Computed values

With DFT-r2SCAN, we obtain for an extra W atom in amorphous Ru50Ti50 (relaxed from the largest voids, mean over sites) (remark: this method missed its lab check; a learned potential made the glass; single hops understate the barrier to diffusion) a lowest single-hop migration barrier of 1.03 eV.
Calculations on an extra Au atom in amorphous Mo2C (relaxed from the largest voids, mean over sites) with DFT-r2SCAN (remark: this method missed its lab check; a learned potential made the glass; a lower path may be missing; other atoms move most in some hops; some hops don't start from their lowest state; single hops understate the barrier to diffusion) yield a lowest single-hop migration barrier of 1.29 eV and an E_sol at the saddle point of the easiest hop, referenced to bulk Au of 3.64 eV.
Calculations on interstitial Be in amorphous Ni₅₀Zr₅₀ (starting positions at the largest voids, after relaxation, mean over sites) with RPBE on r2SCAN geometries (remark: the same calculation in r2SCAN missed its lab check; a learned potential made the glass; other atoms move most in some hops; single hops understate the barrier to diffusion) yield a lowest single-hop migration barrier of 0.62 eV.
With RPBE on r2SCAN geometries, we obtain for interstitial Re in amorphous TiB₂ (starting positions at the largest voids, after relaxation, mean over sites) (remark: the same calculation in r2SCAN missed its lab check; a learned potential made the glass; the glass settled further at some sites; single hops understate the barrier to diffusion) a lowest single-hop migration barrier of 2.17 eV and an E_sol at the saddle point of the easiest hop, referenced to bulk Re of 1.84 eV.
Calculations on interstitial Pt in amorphous Ru₇₀Ta₃₀ (starting positions at the largest voids, after relaxation, mean over sites) with PBEsol on r2SCAN geometries (remark: the same calculation in r2SCAN missed its lab check; a learned potential made the glass; single hops understate the barrier to diffusion) yield a lowest single-hop migration barrier of 1.98 eV.
Calculations on interstitial In in amorphous Mo₂C (starting positions at the largest voids, after relaxation, mean over sites) with RPBE on r2SCAN geometries (remark: the same calculation in r2SCAN missed its lab check; a learned potential made the glass; single hops understate the barrier to diffusion) yield a lowest single-hop migration barrier of 2.22 eV and an E_sol at the saddle point of the easiest hop, referenced to bulk In of 4.53 eV.
Calculations on interstitial P in amorphous TaB₂ (starting positions at the largest voids, after relaxation, mean over sites) with DFT-r2SCAN (remark: this method missed its lab check; a learned potential made the glass; single hops understate the barrier to diffusion) yield a lowest single-hop migration barrier of 1.67 eV and an E_sol at the saddle point of the easiest hop, referenced to bulk P of 2.94 eV.
With PBEsol on r2SCAN geometries, we obtain for interstitial Ge in amorphous Ta₄N₅ (starting positions at the largest voids, after relaxation, mean over sites) (remark: the same calculation in r2SCAN missed its lab check; a learned potential made the glass; other atoms move most in some hops; some hops end in hardly any well; single hops understate the barrier to diffusion) a lowest single-hop migration barrier of 2.01 eV.